Calculated properties

amorphous HfO₂ film surface with an areal OH density of 6.7/nm², reaction O-H* + Hf(MeCp)2Me2 → O-Hf(MeCp)2Me* + CH4 (Hf(MeCp)2Me2 = dimethylbis(methylcyclopentadienyl)hafnium) at a full inhibitor layer of butanethiol (bound by BuSH + OH* → C4H9S* + H2O; 3.3 per nm²), lateral cell area 1.19 nm², under 10 Pa of gas by transition-state theory on optB88-vdW//r²SCAN+rVV10 (remark: not checked against measurements; a surface atom is drawn up, over an unknown barrier; an unconfirmed saddle; one patch of a glass that a learned potential made; with estimated vibrations) → log10 of the net rate per site in s⁻¹, ignoring competing reactions (150 °C) -16.2, log10 of the net rate per site in s⁻¹, ignoring competing reactions (250 °C) -13.7, log10 of the net rate per site in s⁻¹, ignoring competing reactions (350 °C) -12.0
bare Ru(0001), reaction Ti(NMe2)4 → C8H23N4Ti* + H* (by C-H scission; Ti(NMe2)4 = tetrakis(dimethylamido)titanium) at a full inhibitor layer of acetylacetone (enol) (bound by Hacac → C5H7O2* + ½ H2; 2.5 per nm²), less one molecule per cell,, 1.57 nm² cell, gas at 10 Pa by transition-state theory on rev-vdW-DF2//r²SCAN+rVV10 (remark: not checked against measurements; assumes that the H is carried off; with estimated vibrations) → log10 of the net rate per site in s⁻¹, ignoring competing reactions (150 °C) -2.1, log10 of the net rate per site in s⁻¹, ignoring competing reactions (250 °C) -3.0, log10 of the net rate per site in s⁻¹, ignoring competing reactions (350 °C) -3.6
clean Mo(110) surface, reaction C6H13* → C6H12 + H* at a full inhibitor layer of hexanethiol (bound by HexSH → C6H13* + S* + ½ H2; 2.6 per nm²), cell footprint 1.54 nm² by transition-state theory on optB88-vdW//r²SCAN+rVV10 (remark: r2SCAN+rVV10 missed its lab check on layers' densities and losses; the loss may only thin the layer) → log10 of the net rate per site in s⁻¹, ignoring competing reactions (150 °C) 4.5, log10 of the net rate per site in s⁻¹, ignoring competing reactions (250 °C) 7.2, log10 of the net rate per site in s⁻¹, ignoring competing reactions (350 °C) 9.0, log10 of the net rate per site in s⁻¹, ignoring competing reactions (450 °C) 10.3
amorphous Al₂O₃ film surface with an areal OH density of 7.2/nm², reaction OH* + Hhfac → hfac* + H2O (Hhfac = hexafluoroacetylacetone (enol)), lateral cell area 1.11 nm², under 10 Pa of gas by transition-state theory on r²SCAN+rVV10 (remark: this method missed its lab check on sticking probabilities; no saddle was found; one patch of a glass that a learned potential made; the slab has a lower form; with estimated vibrations) → log10 of the net rate per site in s⁻¹, ignoring competing reactions (150 °C) 2.5, log10 of the net rate per site in s⁻¹, ignoring competing reactions (250 °C) 2.2, log10 of the net rate per site in s⁻¹, ignoring competing reactions (350 °C) 2.1, log10 of the net rate per site in s⁻¹, ignoring competing reactions (450 °C) 2.0
a-Si₃N₄ slab terminated by NH₂ (4.3 nm⁻²) and NH (4.3 nm⁻²), reaction N-H* + HfCp2Me2 → N-Hf(C5H5)Me2* + CpH (HfCp2Me2 = bis(cyclopentadienyl)dimethylhafnium), lateral cell area 1.16 nm², under 10 Pa of gas by transition-state theory on HSE06-D3(BJ)//r²SCAN+rVV10 (remark: r2SCAN+rVV10 missed its lab check on sticking probabilities; an approximate top, which may be no true saddle; its edge-sharing tetrahedra may be unusually reactive; one patch of a glass that a learned potential made; the slab has a lower form; with estimated vibrations) → log10 of the net rate per site in s⁻¹, ignoring competing reactions (150 °C) -13.0, log10 of the net rate per site in s⁻¹, ignoring competing reactions (250 °C) -10.9, log10 of the net rate per site in s⁻¹, ignoring competing reactions (350 °C) -9.4, log10 of the net rate per site in s⁻¹, ignoring competing reactions (450 °C) -8.4
TiN(100) (clean surface), reaction Mo(NtBu)2(NMe2)2 → Mo(NtBu)2(NMe2)* + NMe2* (Mo(NtBu)2(NMe2)2 = bis(tert-butylimido)bis(dimethylamido)molybdenum) at a full inhibitor layer of acetylacetone (enol) (bound by Hacac → C5H7O2* + ½ H2; 3.4 per nm²), less one molecule per cell,, lateral cell area 1.78 nm², under 10 Pa of gas by transition-state theory on r²SCAN+rVV10 (remark: not checked against measurements; a product has no bond to the surface, and might desorb; an unconfirmed saddle; with estimated vibrations) → log10 of the net rate per site in s⁻¹, ignoring competing reactions (150 °C) -26.7, log10 of the net rate per site in s⁻¹, ignoring competing reactions (250 °C) -23.0, log10 of the net rate per site in s⁻¹, ignoring competing reactions (350 °C) -20.4
AlN(0001), with NH2 on three in four of the top Al atoms and NH3 on the rest, reaction Ru(PhEt)(Et-chd) → Ru(PhEt)* + Et-chd (Ru(PhEt)(Et-chd) = (1-ethyl-1,4-cyclohexadiene)(ethylbenzene)ruthenium), 1.00 nm² cell, gas at 10 Pa by transition-state theory on HSE06-D3(BJ)//r²SCAN+rVV10 (remark: r2SCAN+rVV10 missed its lab check on sticking probabilities; a lower path may exist; an upper limit; crowded by its periodic images; from a constrained structure, not a true saddle; the polar slab has an unscreened field; the product isn't quite the equation's; with estimated vibrations) → log10 of the net rate per site in s⁻¹, ignoring competing reactions (150 °C) -18.8, log10 of the net rate per site in s⁻¹, ignoring competing reactions (250 °C) -16.0, log10 of the net rate per site in s⁻¹, ignoring competing reactions (350 °C) -14.0, log10 of the net rate per site in s⁻¹, ignoring competing reactions (450 °C) -12.6
methylated amorphous SiO2 (a model of SiOCH), with 2.8 Si-CH3 and 1.4 OH per nm², reaction O-H* + Ru(dmbd)(CO)3 → O-Ru(CO)3(dmbd·H)* (Ru(dmbd)(CO)3 = tricarbonyl(2,3-dimethylbutadiene)ruthenium) at a full inhibitor layer of bis(dimethylamino)dimethylsilane (bound by SiMe2(NMe2)2 + H* → SiC4H12N* + C2H7N; 0.7 per nm²), 1.45 nm² cell, gas at 10 Pa by transition-state theory on rev-vdW-DF2//r²SCAN+rVV10 (remark: not checked against measurements; one patch of a glass that a learned potential made; the product can fall back, so it assumes a further step that takes 1 s; the slab may have a lower form; with estimated vibrations) → log10 of the net rate per site in s⁻¹, ignoring competing reactions (150 °C) -40.0, log10 of the net rate per site in s⁻¹, ignoring competing reactions (250 °C) -35.2, log10 of the net rate per site in s⁻¹, ignoring competing reactions (350 °C) -32.0
clean W(110) surface, reaction [C2H5S]* + Hf(NMe2)4 → NMe2* + [C2H5S]Hf(NMe2)3 (Hf(NMe2)4 = tetrakis(dimethylamido)hafnium) at a full inhibitor layer of diethyl sulfide (bound by Et2S → C2H5S* + C2H5*; 2.7 per nm²), lateral cell area 1.48 nm², under 10 Pa of gas by transition-state theory on r²SCAN+rVV10 (remark: not checked against measurements; from a constrained structure, not a true saddle; the constraint may raise the top; with estimated vibrations) → log10 of the net rate per site in s⁻¹, ignoring competing reactions (150 °C) -23.8, log10 of the net rate per site in s⁻¹, ignoring competing reactions (250 °C) -20.5, log10 of the net rate per site in s⁻¹, ignoring competing reactions (350 °C) -18.3
bare C54-TiSi2(001), reaction Ru(tmm)(CO)3 → Ru(CO)3* + tmm* (Ru(tmm)(CO)3 = tricarbonyl(trimethylenemethane)ruthenium) at a full inhibitor layer of pyridine (bound by pyridine → C5H4N* + H*; 3.8 per nm²), less one molecule per cell,, 1.57 nm² cell, gas at 10 Pa by transition-state theory on optB88-vdW//r²SCAN+rVV10 (remark: not checked against measurements; an upper limit; from a constrained structure, not a true saddle; the final products' energy is unknown; the inhibitors move aside, over an unknown barrier; the slab has a lower form; the true top may be higher; with estimated vibrations) → log10 of the net rate per site in s⁻¹, ignoring competing reactions (150 °C) -15.3, log10 of the net rate per site in s⁻¹, ignoring competing reactions (250 °C) -12.8, log10 of the net rate per site in s⁻¹, ignoring competing reactions (350 °C) -11.1
native oxide of molybdenum, modeled as amorphous MoO₃ with 4.1 OH per nm², reaction Mo(CO)6 → Mo(CO)5* + CO, lateral cell area 1.46 nm², under 10 Pa of gas by transition-state theory on HSE06-D3(BJ)//r²SCAN+rVV10 (remark: r2SCAN+rVV10 missed its lab check on sticking probabilities; from a constrained structure, not a true saddle; one patch of a glass that a learned potential made; with estimated vibrations) → log10 of the net rate per site in s⁻¹, ignoring competing reactions (150 °C) -11.1, log10 of the net rate per site in s⁻¹, ignoring competing reactions (250 °C) -9.1, log10 of the net rate per site in s⁻¹, ignoring competing reactions (350 °C) -7.6, log10 of the net rate per site in s⁻¹, ignoring competing reactions (450 °C) -6.6
amorphous Ta₂O₅ film surface with an areal OH density of 4.7/nm², reaction O-[C5H13O2Si]* + HfCl4 → O-HfCl3* + [C5H13O2Si]Cl at a full inhibitor layer of trimethoxy(propyl)silane (bound by Si(nPr)(OMe)3 + H* → SiC5H13O2* + CH4O; 1.6 per nm²), less one molecule per cell,, lateral cell area 1.27 nm², under 10 Pa of gas by transition-state theory on optB88-vdW//r²SCAN+rVV10 (remark: not checked against measurements; one patch of a glass that a learned potential made; the slab has a lower form; with estimated vibrations) → log10 of the net rate per site in s⁻¹, ignoring competing reactions (150 °C) -17.0, log10 of the net rate per site in s⁻¹, ignoring competing reactions (250 °C) -11.2, log10 of the net rate per site in s⁻¹, ignoring competing reactions (350 °C) -8.0
bare Cu(111), reaction C11H19O2* + H2O → Hthd + OH* at a full inhibitor layer of 2,2,6,6-tetramethyl-3,5-heptanedione (enol) (bound by Hthd → C11H19O2* + ½ H2; 1.3 per nm²), 1.48 nm² cell, gas at 10 Pa by transition-state theory on optB88-vdW//r²SCAN+rVV10 (remark: r2SCAN+rVV10 missed its lab check on layers' densities and losses; includes a rearrangement of the surface) → log10 of the net rate per site in s⁻¹, ignoring competing reactions (150 °C) -2.4, log10 of the net rate per site in s⁻¹, ignoring competing reactions (250 °C) -0.9, log10 of the net rate per site in s⁻¹, ignoring competing reactions (350 °C) 0.1, log10 of the net rate per site in s⁻¹, ignoring competing reactions (450 °C) 0.9
native copper oxide modeled as Cu₂O(100) with 5.6 bridging OH nm⁻², reaction C6H11* + H2 → C6H12 + H* at a full inhibitor layer of 3-hexyne (bound by hexyne + H* → C6H11*; 2.8 per nm²), lateral cell area 1.43 nm², under 10 Pa of gas by transition-state theory on rev-vdW-DF2//r²SCAN+rVV10 (remark: r2SCAN+rVV10 missed its lab check on layers' densities and losses; a spin crossing wasn't calculated; with estimated vibrations) → log10 of the net rate per site in s⁻¹, ignoring competing reactions (150 °C) -19.2, log10 of the net rate per site in s⁻¹, ignoring competing reactions (250 °C) -14.8, log10 of the net rate per site in s⁻¹, ignoring competing reactions (350 °C) -11.8, log10 of the net rate per site in s⁻¹, ignoring competing reactions (450 °C) -9.6
Si(110), with one H on each top Si atom, reaction aniline → NHPh* + H* (by N-H scission, opening one of the surface's Si-Si bonds), 1.25 nm² cell, gas at 10 Pa by transition-state theory on ωB97M-V//r²SCAN+rVV10 (remark: r2SCAN+rVV10 missed its lab check on sticking probabilities; the product can fall back, so it assumes a further step that takes 1 s) → log10 of the net rate per site in s⁻¹, ignoring competing reactions (150 °C) -13.7, log10 of the net rate per site in s⁻¹, ignoring competing reactions (250 °C) -11.5, log10 of the net rate per site in s⁻¹, ignoring competing reactions (350 °C) -11.4, log10 of the net rate per site in s⁻¹, ignoring competing reactions (450 °C) -11.6
H-terminated Ge(100)-(2×1), one H per surface dimer atom, reaction SiH3Me → SiH2Me* + H* (SiH3Me = methylsilane), lateral cell area 1.28 nm², under 10 Pa of gas by transition-state theory on HSE06-D3(BJ)//r²SCAN+rVV10 (remark: r2SCAN+rVV10 missed its lab check on sticking probabilities; the product can fall back, so it assumes a further step that takes 1 s; with estimated vibrations) → log10 of the net rate per site in s⁻¹, ignoring competing reactions (150 °C) -17.0, log10 of the net rate per site in s⁻¹, ignoring competing reactions (250 °C) -13.4, log10 of the net rate per site in s⁻¹, ignoring competing reactions (350 °C) -10.9, log10 of the net rate per site in s⁻¹, ignoring competing reactions (450 °C) -9.4
amorphous WO₃ with 4.1 OH/nm² (model of the native oxide on W), reaction O-H* + Ru(dmbd)(CO)3 → O-Ru(CO)3(dmbd·H)* (Ru(dmbd)(CO)3 = tricarbonyl(2,3-dimethylbutadiene)ruthenium), lateral cell area 1.46 nm², under 10 Pa of gas by transition-state theory on optB88-vdW//r²SCAN+rVV10 (remark: r2SCAN+rVV10 missed its lab check on sticking probabilities; a lower path may exist; one patch of a glass that a learned potential made; the product can fall back, so it assumes a further step that takes 1 s) → log10 of the net rate per site in s⁻¹, ignoring competing reactions (150 °C) -4.5, log10 of the net rate per site in s⁻¹, ignoring competing reactions (250 °C) -6.5, log10 of the net rate per site in s⁻¹, ignoring competing reactions (350 °C) -7.9, log10 of the net rate per site in s⁻¹, ignoring competing reactions (450 °C) -8.9
hydroxylated monoclinic ZrO₂ (1̄11) surface with a bridging OH density of 4.5 nm⁻², reaction C3H9Si* + H2O → C3H10OSi + H* at a full inhibitor layer of (dimethylamino)trimethylsilane (bound by SiMe3(NMe2) + H* → SiC3H9* + C2H7N; 3.0 per nm²), lateral cell area 1.33 nm², under 10 Pa of gas by transition-state theory on HSE06-D3(BJ)//r²SCAN+rVV10 (remark: r2SCAN+rVV10 missed its lab check on layers' densities and losses; a lower path may exist; with estimated vibrations) → log10 of the net rate per site in s⁻¹, ignoring competing reactions (150 °C) -7.3, log10 of the net rate per site in s⁻¹, ignoring competing reactions (250 °C) -5.9, log10 of the net rate per site in s⁻¹, ignoring competing reactions (350 °C) -5.0, log10 of the net rate per site in s⁻¹, ignoring competing reactions (450 °C) -4.3
amorphous TiO₂ film surface with an areal OH density of 4.1/nm², reaction O-H* + HfCpCl3 → O-HfCl3* + CpH (HfCpCl3 = trichloro(cyclopentadienyl)hafnium), lateral cell area 1.46 nm², under 10 Pa of gas by transition-state theory on optB88-vdW//r²SCAN+rVV10 (remark: r2SCAN+rVV10 missed its lab check on sticking probabilities; one patch of a glass that a learned potential made; with estimated vibrations) → log10 of the net rate per site in s⁻¹, ignoring competing reactions (150 °C) 1.4, log10 of the net rate per site in s⁻¹, ignoring competing reactions (250 °C) 3.2, log10 of the net rate per site in s⁻¹, ignoring competing reactions (350 °C) 2.6, log10 of the net rate per site in s⁻¹, ignoring competing reactions (450 °C) 1.9